First-principles data

Calculations on GeSiO4 in Cmmm (-2% biaxial strain in the (001) plane) with DFT-HSE06 yield a theoretical band gap of 5.6 eV.
With PET-MAD-S 1.6 (machine-learned potential), we obtain for HfPdCu intermetallic in I4mm, #107 an elastic modulus C$_{44}$ of 52.31 GPa and a Poisson's ratio ν$_H$ in the Hill approximation of 0.319.
With DFT-r2SCAN, we obtain for Rb$_2$K$_2$Sr$_3$CaBi$_4$ in Fmm2, #42 (constrained to the Rb$_2$K$_2$Sr$_3$CaSb$_4$ lattice) a theoretical E$_g$ (direct) of 1.310 eV.
Calculations on wurtzite MnTe with PET-OMat-S (machine-learned potential) (remark: not the ground state) yield a lowest Γ-point phonon frequency excluding acoustic modes (imaginary reported as negative) of 38.68 1/cm.